First-principles data

1. amorphous InGaZnO4 (cooled at 3 K/ps), In atom (with a share of the trapped electrons; neighbours O at 2.04, 2.18, 2.23, 2.34 and 2.59 Å; nearest metal Zn at 2.65 Å; 2.31 Å from the defect) at an O vacancy (charge 0; the missing O was bonded to 1 In, 1 Ga and 2 Zn; nearest metals Zn at 1.4 Å, Zn at 1.7 Å, In at 2.3 Å, Ga at 2.7 Å and Ga at 3.1 Å): r2SCAN (remark: not checked against measurements; a learned potential made the glass; includes a lasting rearrangement of the glass; with the core hole its sign may differ) In 1s BE shift (initial state only) vs. mean In BE of the defect-free film -0.04 eV, In 1s binding energy shift in the initial-state approximation, relative to the same atom without the defect -0.01 eV
2. In-Ga-Zn oxide (amorphous, 5:1:6 metal atomic ratio), In atom (bonded to 6 O; 3.72 Å from the defect) at an O vacancy (charge 0; the missing O was bonded to 1 In, 1 Ga and 1 Zn; nearest metals Ga at 1.5 Å, Zn at 1.7 Å, In at 2.4 Å, Zn at 3.2 Å and In at 3.7 Å): r2SCAN (remark: not checked against measurements; a learned potential made the glass; with the core hole its sign may differ) In 1s BE shift (initial state only) vs. mean In BE of the defect-free film 0.04 eV, In 1s binding energy shift in the initial-state approximation, relative to the same atom without the defect -0.02 eV
3. amorphous In-Ga-Zn oxide (In:Ga:Zn = 3:2:1), In atom (bonded to 5 O; 3.52 Å from the defect) at an O vacancy holding one H (charge +1; as H on metal; the missing O was bonded to 2 In and 2 Ga; nearest metals Ga at 2.1 Å, In at 2.2 Å, In at 2.2 Å, Ga at 2.4 Å and In at 3.5 Å): r2SCAN (remark: not checked against measurements; a learned potential made the glass; without the cell's charged background, about 0.2 eV higher per unit of positive charge; with the core hole its sign may differ) In 1s BE shift (initial state only) vs. mean In BE of the defect-free film 0.38 eV, In 1s binding energy shift in the initial-state approximation, relative to the same atom without the defect 0.08 eV
4. In-Ga-Zn oxide (amorphous, 2:1:2 metal atomic ratio), In atom (bonded to 5 O; 3.61 Å from the defect) at interstitial H (charge -1; as a hydroxyl; nearest metals Zn at 2.3 Å, Zn at 2.4 Å, In at 2.5 Å, In at 2.7 Å and In at 3.3 Å): r2SCAN (remark: not checked against measurements; a learned potential made the glass; metals trap two of the electrons, and in HSE06 such forms are almost never as stable as charge +1; includes a lasting rearrangement of the glass; without the cell's charged background, about 0.2 eV higher per unit of positive charge; with the core hole its sign may differ) In 1s BE shift (initial state only) vs. mean In BE of the defect-free film -0.09 eV, In 1s binding energy shift in the initial-state approximation, relative to the same atom without the defect -0.17 eV
5. a-InGaO (In:Ga = 3:1), In atom (bonded to 6 O; 2.71 Å from the defect) at an O vacancy holding one H (charge -1; as H on metal; the missing O was bonded to 1 In and 2 Ga; nearest metals Ga at 1.7 Å, Ga at 1.9 Å, In at 2.0 Å, In at 3.2 Å and Ga at 3.2 Å): r2SCAN (remark: not checked against measurements; a learned potential made the glass; it may ionize in a larger cell; metals trap two of the electrons, and in HSE06 such forms are almost never as stable as charge +1; without the cell's charged background, about 0.2 eV higher per unit of positive charge; with the core hole its sign may differ) In 1s BE shift (initial state only) vs. mean In BE of the defect-free film -0.02 eV, In 1s binding energy shift in the initial-state approximation, relative to the same atom without the defect 0.00 eV
6. In-Ga-Zn oxide (amorphous, 1:1:2 metal atomic ratio), In atom (bonded to 6 O; 3.06 Å from the defect) at an O vacancy holding two H (charge 0; as two H on metals; the missing O was bonded to 2 In and 2 Zn; nearest metals Zn at 1.8 Å, In at 2.2 Å, In at 2.4 Å, Zn at 3.0 Å and Ga at 3.4 Å): r2SCAN (remark: not checked against measurements; a learned potential made the glass; with the core hole its sign may differ) In 1s BE shift (initial state only) vs. mean In BE of the defect-free film -0.61 eV, In 1s binding energy shift in the initial-state approximation, relative to the same atom without the defect 0.03 eV
7. a-InZnO (In:Zn = 1:1), In atom (bonded to 5 O; 3.80 Å from the defect) at an O vacancy (charge +2; the missing O was bonded to 1 In and 3 Zn; nearest metals Zn at 2.3 Å, Zn at 2.3 Å, Zn at 2.5 Å, In at 2.5 Å and Zn at 3.0 Å): r2SCAN (remark: not checked against measurements; a learned potential made the glass; without the cell's charged background, about 0.2 eV higher per unit of positive charge; with the core hole its sign may differ) In 1s BE shift (initial state only) vs. mean In BE of the defect-free film -0.02 eV, In 1s binding energy shift in the initial-state approximation, relative to the same atom without the defect 0.32 eV
8. amorphous In-Ga-Zn oxide (In:Ga:Zn = 3:1:2), In atom (bonded to 5 O; 3.85 Å from the defect) at interstitial H (charge -1; as H on metal; nearest metals Zn at 1.7 Å, In at 1.9 Å, In at 2.8 Å, Zn at 3.0 Å and Zn at 3.2 Å): r2SCAN (remark: not checked against measurements; a learned potential made the glass; usually not the lowest form at this charge; includes a lasting rearrangement of the glass; without the cell's charged background, about 0.2 eV higher per unit of positive charge; with the core hole its sign may differ) In 1s BE shift (initial state only) vs. mean In BE of the defect-free film 0.35 eV, In 1s binding energy shift in the initial-state approximation, relative to the same atom without the defect 0.03 eV
9. In-Ga-Zn oxide (amorphous, 1:3:2 metal atomic ratio), In atom (bonded to 5 O; 3.65 Å from the defect) at interstitial H (charge +1; as a hydroxyl; nearest metals Zn at 2.2 Å, Zn at 2.4 Å, Ga at 2.4 Å, Zn at 2.5 Å and Zn at 2.5 Å): r2SCAN (remark: not checked against measurements; a learned potential made the glass; without the cell's charged background, about 0.2 eV higher per unit of positive charge; with the core hole its sign may differ) In 1s BE shift (initial state only) vs. mean In BE of the defect-free film 0.04 eV, In 1s binding energy shift in the initial-state approximation, relative to the same atom without the defect -0.15 eV
10. In-Ga-Zn oxide (amorphous, 10:1:1 metal atomic ratio), In atom (bonded to 5 O; 3.08 Å from the defect) at interstitial H (charge -1; as a hydroxyl; nearest metals Ga at 2.4 Å, In at 2.8 Å, In at 3.0 Å, In at 3.1 Å and In at 3.1 Å): r2SCAN (remark: not checked against measurements; a learned potential made the glass; metals trap two of the electrons, and in HSE06 such forms are almost never as stable as charge +1; includes a lasting rearrangement of the glass; without the cell's charged background, about 0.2 eV higher per unit of positive charge; with the core hole its sign may differ) In 1s BE shift (initial state only) vs. mean In BE of the defect-free film 0.20 eV, In 1s binding energy shift in the initial-state approximation, relative to the same atom without the defect -0.01 eV
11. amorphous In-Ga-Zn oxide (In:Ga:Zn = 1:1:4), In atom (with a share of the trapped electrons; neighbours O at 2.08, 2.18, 2.20 and 2.32 Å; nearest metal Zn at 3.10 Å; 3.29 Å from the defect) at an O vacancy holding one H (charge -1; as H on metal; the missing O was bonded to 4 Zn; nearest metals Zn at 1.9 Å, Zn at 2.1 Å, Zn at 2.1 Å, Zn at 2.8 Å and Zn at 3.0 Å): r2SCAN (remark: not checked against measurements; a learned potential made the glass; it may ionize in a larger cell; metals trap two of the electrons, and in HSE06 such forms are almost never as stable as charge +1; without the cell's charged background, about 0.2 eV higher per unit of positive charge; with the core hole its sign may differ) In 1s BE shift (initial state only) vs. mean In BE of the defect-free film 0.13 eV, In 1s binding energy shift in the initial-state approximation, relative to the same atom without the defect 0.16 eV
12. amorphous In-Zn oxide (In:Zn = 2:1), In atom (bonded to 4 O and 1 H; to 5 O without the defect; 2.14 Å from the defect) at an O vacancy holding two H (charge +2; as one H on metal and a hydroxyl; the missing O was bonded to 4 In; nearest metals In at 2.1 Å, In at 2.2 Å, In at 2.7 Å, In at 3.1 Å and In at 3.5 Å): r2SCAN (remark: not checked against measurements; a learned potential made the glass; without the cell's charged background, about 0.2 eV higher per unit of positive charge; with the core hole its sign may differ) In 1s BE shift (initial state only) vs. mean In BE of the defect-free film 0.17 eV, In 1s binding energy shift in the initial-state approximation, relative to the same atom without the defect 0.42 eV
13. a-In$_2$O$_3$, In atom (with a share of the trapped electrons; neighbours O at 2.09, 2.14, 2.14 and 2.28 Å; nearest metal In at 3.08 Å; 1.81 Å from the defect) at an O vacancy holding one H (charge -1; as H on metal; the missing O was bonded to 3 In; nearest metals In at 1.8 Å, In at 1.9 Å, In at 2.2 Å, In at 3.5 Å and In at 3.5 Å): r2SCAN (remark: not checked against measurements; a learned potential made the glass; it may ionize in a larger cell; metals trap two of the electrons, and in HSE06 such forms are almost never as stable as charge +1; without the cell's charged background, about 0.2 eV higher per unit of positive charge; with the core hole its sign may differ) In 1s BE shift (initial state only) vs. mean In BE of the defect-free film 0.43 eV, In 1s binding energy shift in the initial-state approximation, relative to the same atom without the defect 0.77 eV
14. a-InGaO (In:Ga = 1:2), In atom (bonded to 5 O; 3.88 Å from the defect) at an O vacancy holding one H (charge +1; as H on metal; the missing O was bonded to 4 Ga; nearest metals Ga at 1.8 Å, Ga at 2.0 Å, Ga at 2.2 Å, Ga at 2.2 Å and Ga at 3.3 Å): r2SCAN (remark: not checked against measurements; a learned potential made the glass; without the cell's charged background, about 0.2 eV higher per unit of positive charge; with the core hole its sign may differ) In 1s BE shift (initial state only) vs. mean In BE of the defect-free film -0.08 eV, In 1s binding energy shift in the initial-state approximation, relative to the same atom without the defect -0.04 eV
15. In-Ga-Zn oxide (amorphous, 2:1:1 metal atomic ratio), In atom (bonded to 6 O; 2.54 Å from the defect) at interstitial H (charge +1; as a hydroxyl; nearest metals Ga at 2.4 Å, In at 2.5 Å, Zn at 2.6 Å, In at 2.6 Å and Zn at 3.0 Å): r2SCAN (remark: not checked against measurements; a learned potential made the glass; without the cell's charged background, about 0.2 eV higher per unit of positive charge; with the core hole its sign may differ) In 1s BE shift (initial state only) vs. mean In BE of the defect-free film 0.48 eV, In 1s binding energy shift in the initial-state approximation, relative to the same atom without the defect 0.01 eV
16. In-Ga-Zn oxide (amorphous, 5:1:3 metal atomic ratio), In atom (with a share of the trapped electrons; neighbours O at 2.12, 2.13, 2.14 and 2.19 Å; nearest metal In at 3.02 Å; 1.69 Å from the defect) at an O vacancy (charge 0; the missing O was bonded to 4 In; nearest metals In at 1.7 Å, In at 1.9 Å, In at 2.1 Å, In at 2.6 Å and Zn at 3.2 Å): r2SCAN (remark: not checked against measurements; a learned potential made the glass; it may ionize in a larger cell; with the core hole its sign may differ) In 1s BE shift (initial state only) vs. mean In BE of the defect-free film 0.22 eV, In 1s binding energy shift in the initial-state approximation, relative to the same atom without the defect 0.18 eV
17. amorphous In-Ga-Zn oxide (In:Ga:Zn = 1:3:6), In atom (bonded to 5 O; 2.72 Å from the defect) at interstitial H (charge -1; as H on metal; nearest metals Zn at 1.6 Å, Zn at 1.6 Å, In at 2.7 Å, Zn at 3.1 Å and Zn at 3.2 Å): r2SCAN (remark: not checked against measurements; a learned potential made the glass; usually not the lowest form at this charge; includes a lasting rearrangement of the glass; without the cell's charged background, about 0.2 eV higher per unit of positive charge; with the core hole its sign may differ) In 1s BE shift (initial state only) vs. mean In BE of the defect-free film 0.23 eV, In 1s binding energy shift in the initial-state approximation, relative to the same atom without the defect 0.11 eV
18. In-Ga-Zn oxide (amorphous, 2:3:1 metal atomic ratio), In atom (bonded to 5 O; to 6 O without the defect; 2.38 Å from the defect) at an O vacancy (charge +2; the missing O was bonded to 2 In, 1 Ga and 1 Zn; nearest metals Ga at 1.7 Å, Zn at 2.1 Å, In at 2.4 Å, In at 2.5 Å and In at 3.5 Å): r2SCAN (remark: not checked against measurements; a learned potential made the glass; includes a lasting rearrangement of the glass; without the cell's charged background, about 0.2 eV higher per unit of positive charge; with the core hole its sign may differ) In 1s BE shift (initial state only) vs. mean In BE of the defect-free film 0.15 eV, In 1s binding energy shift in the initial-state approximation, relative to the same atom without the defect 0.26 eV
19. amorphous In-Ga oxide (In:Ga = 1:1), In atom (bonded to 6 O; 3.97 Å from the defect) at an O vacancy holding one H (charge -1; as H on metal; the missing O was bonded to 3 In; nearest metals In at 1.7 Å, In at 1.9 Å, In at 2.4 Å, Ga at 3.4 Å and In at 3.4 Å): r2SCAN (remark: not checked against measurements; a learned potential made the glass; metals trap two of the electrons, and in HSE06 such forms are almost never as stable as charge +1; without the cell's charged background, about 0.2 eV higher per unit of positive charge; with the core hole its sign may differ) In 1s BE shift (initial state only) vs. mean In BE of the defect-free film -0.34 eV, In 1s binding energy shift in the initial-state approximation, relative to the same atom without the defect 0.09 eV
20. a-InZnO (In:Zn = 5:1), In atom (bonded to 5 O; 3.11 Å from the defect) at interstitial H (charge -1; as H on metal; nearest metals In at 1.8 Å, In at 2.6 Å, In at 2.7 Å, In at 3.0 Å and In at 3.1 Å): r2SCAN (remark: not checked against measurements; a learned potential made the glass; usually not the lowest form at this charge; without the cell's charged background, about 0.2 eV higher per unit of positive charge; with the core hole its sign may differ) In 1s BE shift (initial state only) vs. mean In BE of the defect-free film 0.15 eV, In 1s binding energy shift in the initial-state approximation, relative to the same atom without the defect -0.05 eV
21. In-Ga-Zn oxide (amorphous, 4:1:1 metal atomic ratio), In atom (bonded to 5 O; 3.85 Å from the defect) at interstitial H (charge -1; as H on metal; nearest metals In at 1.9 Å, In at 2.1 Å, In at 2.9 Å, In at 3.0 Å and Zn at 3.4 Å): r2SCAN (remark: not checked against measurements; a learned potential made the glass; usually not the lowest form at this charge; without the cell's charged background, about 0.2 eV higher per unit of positive charge; with the core hole its sign may differ) In 1s BE shift (initial state only) vs. mean In BE of the defect-free film -0.20 eV, In 1s binding energy shift in the initial-state approximation, relative to the same atom without the defect -0.07 eV
22. In-Ga-Zn oxide (amorphous, 4:2:3 metal atomic ratio), In atom (neighbours O at 2.05, 2.07, 2.14, 2.17 and 2.32 Å; nearest metal Ga at 3.02 Å; 2.72 Å from the defect) at interstitial H (charge +1; as a hydroxyl; nearest metals Zn at 2.3 Å, Zn at 2.4 Å, In at 2.7 Å, In at 2.8 Å and Ga at 2.9 Å): r2SCAN (remark: not checked against measurements; a learned potential made the glass; the structure isn't a minimum in HSE06; includes a lasting rearrangement of the glass; without the cell's charged background, about 0.2 eV higher per unit of positive charge; with the core hole its sign may differ) In 1s BE shift (initial state only) vs. mean In BE of the defect-free film 0.34 eV, In 1s binding energy shift in the initial-state approximation, relative to the same atom without the defect 0.33 eV
23. In-Ga-Zn oxide (amorphous, 3:1:1 metal atomic ratio), In atom (bonded to 5 O; 2.92 Å from the defect) at an O vacancy holding two H (charge +2; as one H on metal and a hydroxyl; the missing O was bonded to 1 In and 3 Zn; nearest metals In at 2.0 Å, Zn at 2.1 Å, Zn at 2.3 Å, Zn at 2.8 Å and Zn at 3.1 Å): r2SCAN (remark: not checked against measurements; a learned potential made the glass; without the cell's charged background, about 0.2 eV higher per unit of positive charge; with the core hole its sign may differ) In 1s BE shift (initial state only) vs. mean In BE of the defect-free film 0.25 eV, In 1s binding energy shift in the initial-state approximation, relative to the same atom without the defect 0.08 eV
24. In-Ga-Zn oxide (amorphous, 1:2:1 metal atomic ratio), In atom (bonded to 6 O; 2.72 Å from the defect) at interstitial H (charge +1; as a hydroxyl; nearest metals Ga at 2.4 Å, Zn at 2.7 Å, In at 2.7 Å, Ga at 2.8 Å and In at 3.0 Å): r2SCAN (remark: not checked against measurements; a learned potential made the glass; without the cell's charged background, about 0.2 eV higher per unit of positive charge; with the core hole its sign may differ) In 1s BE shift (initial state only) vs. mean In BE of the defect-free film 0.06 eV, In 1s binding energy shift in the initial-state approximation, relative to the same atom without the defect 0.36 eV